crystal  space group  system  functional  remark  result
Co3TeO8  R-3m, no. 166  -  r2SCAN+U+rVV10  -  area-normalized exfoliation energy 22.0 meV/Å^2; exfoliation energy E_exf 53 meV per atom; exfoliation energy relative to a lower-energy bulk stacking 22.5 meV/Å^2; monolayer work function 7.70 eV
CdBeTe2  I-42d  interstitial Te, in the growth that favours it most  r2SCAN+rVV10 with HSE06 band edges  -  ΔEf(q = +2) with the Fermi energy at the VBM 2.17 eV; ΔEf(q = +1) with the Fermi energy at the VBM 2.23 eV; ΔEf(q = 0) with the Fermi energy at the VBM 2.62 eV; ΔEf(q = -1) with the Fermi energy at the VBM 4.96 eV; ΔEf(q = -2) with the Fermi energy at the VBM 7.44 eV
Dy2ZnS4  Pnma  interstitial S, in the growth that favours it most  r2SCAN with HSE06 band edges  further charges may be stable  defect formation enthalpy with the Fermi energy at midgap 0.85 eV
Bi2Te2O5(TeO3)2  P21/c  (001) surface, ending in O over half a plane of Te4O2 and O  r2SCAN meta-GGA  -  outward displacement of the outermost O atoms relative to the slab centre -2.06 Å
copper(II) orthovanadate (Cu3V2O8)  P21/c, no. 14  (111) face, top layer O (out of 3 O), then Cu, O, 2 O (out of 3 O) and V, from the bulk band edges  r2SCAN meta-GGA  -  IP 7.6 eV
Ba2Si3O8  P21  P on Si's site, site 2a at 0.15 0.02 0.39, in the growth that favours it most  r2SCAN with HSE06 band edges  -  defect formation enthalpy with the Fermi energy at midgap 0.16 eV
Gd3ZnO (100) surface  Pm-3m, no. 221  top layer Gd2O, then GdZn and, on the other side, top layer GdZn, then Gd2O  r2SCAN meta-GGA  -  surface energy averaged over both terminations 0.97 J m-2; directionally averaged mean tensile surface stress f 0.9 N/m
C14H14Cl2N4Zn (100) surface  P21, no. 4  top layer H (out of CH2), then H (out of NH), H, a half-occupied layer of C, C, N (out of NH), Cl, CH (out of CH2) and CH3  r2SCAN+rVV10  -  γ_surf 0.2 J m-2